Sn3ZrS3Se5 (space group P3m1) / DFT (LDA) / formation energy -0.68 eV/atom
Be2Li2PSb (space group P4mm) / DFT (r2SCAN) / formation energy -0.43 eV/atom
ordered SnSe0.5Te0.5 (space group Pmmn) / r2SCAN+SOC / formation energy -0.31 eV/atom
Li2Ca2SeTeF2 (space group P4mm) / r2SCAN+rVV10 / formation energy -2.59 eV/atom
Co2NiGeSi2 (space group P4mm) / PET-OMat-S (machine-learned potential) / formation energy -0.29 eV/atom
PdPtCuTa (space group I-4m2) / DFT (LDA) / formation energy -0.40 eV/atom
SrSbH (space group R3m) / WC / formation energy -0.57 eV/atom
SrCaO2 (space group I41/amd) / MS2 (remark: doubtful: it includes the strain energy of another functional's geometry) / formation energy -2.95 eV/atom
Ga3InPSbAs2 (space group Pmm2) / r2SCAN+D3(BJ) / formation energy -0.36 eV/atom
MgBaSi (space group Pnma) / MS-PBEl (remark: doubtful: it includes the strain energy of another functional's geometry) / formation energy -0.35 eV/atom
SnIn2ZnP4 (space group I-42m) / MACE-MPA-0 (machine-learned potential) / formation energy -0.21 eV/atom
Bi4Hg3CdAs4 (space group P3m1) / MACE-MPA-0 (machine-learned potential) (remark: doubtful: it relaxed to a cell whose proportions differ from the given one's by over 8%) / formation energy 0.05 eV/atom
Ca4H6BrCl (space group C2/m) / optB88-vdW (remark: doubtful: it includes the strain energy of another functional's geometry) / formation energy -1.17 eV/atom
Ag3Na2Br5 (space group C2/m) / GAM / formation energy -0.96 eV/atom
RhV (space group P2/m) / optB88-vdW (remark: doubtful: it includes the strain energy of another functional's geometry) / formation energy -0.40 eV/atom
In4HfO8 (space group C2/m) / DFT (r2SCAN) / formation energy -2.19 eV/atom
MgLi2I4 (space group Cmmm) / r2SCAN+D3(BJ) / formation energy -1.53 eV/atom
Zn3CdSTe3 (space group R3m) / r2SCAN+rVV10 / formation energy -0.59 eV/atom
InMg2SbO6 (space group R3) / DFT (LDA) / formation energy -2.42 eV/atom
Au3ZnTa4Zr4 (space group I4mm) / SOGGA / formation energy -0.28 eV/atom
AgAuCuLa (space group R3m) / DFT (PBEsol) / formation energy -0.33 eV/atom
Ga3GeSe2 (space group Immm) / r2SCAN-L / formation energy -0.21 eV/atom
CdAuAgMgCa (space group C222_1) / hybrid DFT (HSE06) / formation energy -0.38 eV/atom
FeSc (space group Pm-3m) / DFT (r2SCAN) / formation energy 0.09 eV/atom